- SiTeS (P21/c): r2SCAN+D4 net magnetic moment μ 0.00 Bohr magnetons per atom
- Li5AuO4 (I-4): r2SCANh net magnetic moment μ 0.00 Bohr magnetons per atom
- Zr2O3 (No. 115): GGA-PBE net magnetic moment μ 0.00 Bohr magnetons per atom
- ZrNiAl-type AlPdEr: GGA-PBE (remark: 4f moments left out) net magnetic moment μ 0.00 Bohr magnetons per atom
- KSbO (No. 11): vdW-DF3-opt2 net magnetic moment μ 0.00 Bohr magnetons per atom
- RbPF6 (No. 186): r²SCAN net magnetic moment μ 0.00 Bohr magnetons per atom
- Co5Ca (No. 191): GGA-PBE net magnetic moment μ 1.32 Bohr magnetons per atom
- BeNaN (No. 64): r²SCAN net magnetic moment μ 0.00 Bohr magnetons per atom